[r2SCAN with spin–orbit coupling] dipotassium hexafluorostannate (K2SnF6) (P4_2/mnm): SOC-induced valence-band spin splitting = 0.00 meV, VB spin-splitting coefficient α = 0.00 eV Å, spin-splitting energy ΔE (CB) = 0.00 meV, linear spin-splitting coefficient of the conduction band = 0.00 eV Å
[r2SCAN with spin–orbit coupling] K5H3Br2 (C2/m): SOC-induced valence-band spin splitting = 0.00 meV, VB spin-splitting coefficient α = 0.00 eV Å, spin-splitting energy ΔE (CB) = 0.00 meV, linear spin-splitting coefficient of the conduction band = 0.00 eV Å
[r2SCAN with spin–orbit coupling] AsSeCl (P2_1/c): SOC-induced valence-band spin splitting = 0.00 meV, VB spin-splitting coefficient α = 0.00 eV Å, spin-splitting energy ΔE (CB) = 0.00 meV, linear spin-splitting coefficient of the conduction band = 0.00 eV Å
[r2SCAN with spin–orbit coupling] N2H8PtI6 (Fm-3m): SOC-induced valence-band spin splitting = 0.00 meV, VB spin-splitting coefficient α = 0.00 eV Å, spin-splitting energy ΔE (CB) = 0.00 meV, linear spin-splitting coefficient of the conduction band = 0.00 eV Å
[r2SCAN with spin–orbit coupling] SnMg2Br6 (P-31m): SOC-induced valence-band spin splitting = 0.00 meV, VB spin-splitting coefficient α = 0.00 eV Å, spin-splitting energy ΔE (CB) = 0.00 meV, linear spin-splitting coefficient of the conduction band = 0.00 eV Å
[r2SCAN with spin–orbit coupling] TlCa2AcTe4 (P2/m): SOC-induced valence-band spin splitting = 0.00 meV, VB spin-splitting coefficient α = 0.00 eV Å, spin-splitting energy ΔE (CB) = 0.00 meV, linear spin-splitting coefficient of the conduction band = 0.00 eV Å
[r2SCAN with spin–orbit coupling] InBi2Se4Cl (C2/m): SOC-induced valence-band spin splitting = 0.00 meV, VB spin-splitting coefficient α = 0.00 eV Å, spin-splitting energy ΔE (CB) = 0.00 meV, linear spin-splitting coefficient of the conduction band = 0.00 eV Å
[r2SCAN with spin–orbit coupling] CH4LaNaO7P2 (P2_1/c): SOC-induced valence-band spin splitting = 0.00 meV, VB spin-splitting coefficient α = 0.00 eV Å, spin-splitting energy ΔE (CB) = 0.00 meV, linear spin-splitting coefficient of the conduction band = 0.00 eV Å